First-principles data

Crystal	Space group	System	Functional	Calculated energy gap [eV]	measured
orthorhombic ordered Hg0.75Zn0.25Te	Amm2	-	DFT-HSE06	0.38	-
Ca2Ga3Al	Cm	-	r2SCAN+SOC	0.00	-
rhombohedral YAuSTe	R-3m	-	DFT (LDA)	0.00	-
triclinic CuAgCdGeS2Te2	P1	-	r2SCAN+D3(BJ)	0.43	-
orthorhombic Zn2Si	Immm	-	DFT-PBEsol	0.00	-
monoclinic AlB2N3	Cm	at 10 GPa	rev-vdW-DF2	2.65	-
wurtzite GaN	P63mc	+2.4% uniaxial strain along [1-100]	B3LYP	3.41	unstrained GaN (hexagonal, P63mc): band gap 3.44 eV (298 K)
cubic BaTaO3	Pm-3m	-	LDA (VWN)	0.00	-